1. Ti2IrGe2(001) slab (C2/m), film 8.4 angstroms in thickness: TM workfunction 4.15 eV
2. CoAl6Si2 (P-62m): HSE06 compression modulus 109 GPa
3. Ni2BiSbAsP (P21): PBEsol average volume per atom 17.6 Å³/atom
4. Y3Rh2NiIn3(10-10) slab (P-62m), film 19.3 angstroms in thickness: PBEsol workfunction 3.37 eV
5. TiSi6C7 (Imm2), Ge(Si) defect (site 1 of 3), 8.33% Ge doping: PBEsol calculated widest gap in the density of states around E_F 1.106 eV, calculated gap between the highest occupied and lowest unoccupied levels 1.106 eV
6. Sc2Te3 (R-3): PBEsol C44 30.71 GPa, Poisson's ratio (Voigt–Reuss–Hill average) 0.221, speed of sound (longitudinal, polycrystalline) 3.654 km/s, transverse sound velocity v_t of the polycrystalline aggregate 2.187 km/s, Debye temperature Θ_D from the average sound velocity 234.8 K
7. Pd7Cu4In(001) slab (P-1), film 19.8 angstroms in thickness: PBEsol mean density of states in a window of roughly ±0.2 eV centred on E_F 0.528 states/eV per atom
8. W6Ni7(10-11) slab (R-3m), film 12.1 angstroms in thickness: HSE06 (remark: doubtful: it includes the strain energy of another functional's geometry) specific surface energy 3.20 J/m^2